Calculated properties

Mo3B4 [Immm, #71] by r²SCAN => density of states within about 0.4 eV of the Fermi level 0.397 states/eV per atom
LiCu2Si [Fm-3m], (110) surface, 4.0 Å film by MACE-MPA-0 (machine-learned potential) => surface energy 0.9 J/m²
Fr2CuF6 [Fm-3m, #225], substitutional Zn on the Cu site, 1 in every 4 substituted by GGA-PBEsol => substitution energy -0.6 eV
In4Ga2PAs5 [Pm, #6], neutral As antisite on the Ga site (site 1 of 2), simulation box of 24 atoms by HSE => computed gap between filled and empty levels 0.000 eV
PtPdCu6 [P4/mmm, #123], substitutional Zn on the Pd site, 1 in every 4 substituted by HSE => substitution energy 0.1 eV
BiTe2Br4 [P-1, #2], sheet, 1L nanosheet by r²SCAN+rVV10 => formation energy -0.6 eV per atom
ScZrZn2(110) surface [Fm-3m, #225], thickness t = 4.7 Å by HSE12s+SOC => computed band gap 0.0 eV
RuZnO4 [P2/c, #13] by SevenNet-0 (machine-learned potential) (remark: without LO-TO splitting) => highest zone-center phonon 672 cm⁻¹
Ti4TaRu [C2/m, #12] by r²SCAN+SOC => formation energy -0.3 eV per atom
Nb2CN [Imm2, #44] by GGA-PBEsol (remark: doubtful: it relaxed to a cell whose proportions differ from the given one's by over 8%) => density of states within about 0.4 eV of the Fermi level 0.492 states/eV per atom, shear modulus (Hill average) 182.5 GPa, Young's modulus (Hill average) 458.0 GPa, energy of mixing from NbN and NbC in the P-6m2 structure -37.04 meV/atom, Poisson's ratio (Hill average) 0.255, longitudinal speed of sound in a polycrystal 8.307 km/s
Cs3RbSr4Sb4 [I4mm] by GGA-PBEsol => mean electronic relative permittivity 6.339, long-wavelength refractive index (mean over directions) 2.518
Ca2MgGa3Al4 [P-4m2, #115] by r²SCAN+rVV10+SOC => density of states within about 0.4 eV of the Fermi level 0.249 states/eV per atom
Au3NbTe4 [P-43m, #215], substitutional Cd on the Au site, 1 in every 12 substituted by mBEEF => computed widest gap near the Fermi level 0.516 eV, computed gap between filled and empty levels 0.145 eV
AgHg2InS4 [I-42m], neutral Hg vacancy, 32-atom cell by HSE => computed widest gap near the Fermi level 1.120 eV, computed gap between filled and empty levels 0.000 eV
PtPd3Ag2(001) surface [P21/m, #11], thickness t = 8.4 Å by r²SCAN => work function 4.8 eV
Pt2Cu(0001) surface [P63/mmc, #194], thickness t = 13.2 Å by r²SCAN => surface energy 1.1 J/m²